Rh2OsLi (Imm2, no. 44) by DFT (PBE) -> shear modulus 72 GPa, Young's modulus 192 GPa
Ta4ScC3F (P-3m1, no. 164) by r2SCAN+D4 -> volume 12.9 Å³ per atom